AcAlRuO6 in P-31c was studied in DFT (r2SCAN), where its valence-band separation Ev1 − Ev2 within the VBM spin channel equals 0.00 eV.
Cu4CaSr3O8 in Pmmm, No. 47 was studied in DFT (r2SCAN), where its valence-band separation Ev1 − Ev2 within the VBM spin channel equals 0.00 eV.
Within r2SCAN+U, Ti2MgO4 in P1, No. 1 is found to have a valence-band separation Ev1 − Ev2 within the VBM spin channel of 0.13 eV.
Within DFT (r2SCAN), Sr2YbTaO6 in P21/c is found to have a valence-band separation Ev1 − Ev2 within the VBM spin channel of 0.00 eV.
Within r2SCAN+U, PbMn3C4O12 in R32, No. 155 is found to have a valence-band separation Ev1 − Ev2 within the VBM spin channel of 0.03 eV.
IrLi7O6 in R3, No. 146 was studied in DFT (r2SCAN), where its valence-band separation Ev1 − Ev2 within the VBM spin channel equals 0.26 eV.
Within DFT (r2SCAN), PuPdKS3 in Cmcm, No. 63 is found to have a valence-band separation Ev1 − Ev2 within the VBM spin channel of 0.01 eV.
NpY2Li3S6 in C2/m, No. 12 was studied in DFT (r2SCAN), where its valence-band separation Ev1 − Ev2 within the VBM spin channel equals 0.00 eV.
Li2Cu2O(SO4)2 in P42 was studied in DFT (r2SCAN), where its valence-band separation Ev1 − Ev2 within the VBM spin channel equals 0.00 eV.
Within r2SCAN+rVV10, UCa2K3Te6 in C2/m, No. 12 is found to have a valence-band separation Ev1 − Ev2 within the VBM spin channel of 0.00 eV.
Within r2SCAN+U, CrAlSc2O6 in R3, No. 146 is found to have a valence-band separation Ev1 − Ev2 within the VBM spin channel of 0.06 eV.
Mo3Ni2O8 in P6_3mc, No. 186 was studied in r2SCAN+U, where its valence-band separation Ev1 − Ev2 within the VBM spin channel equals 0.00 eV.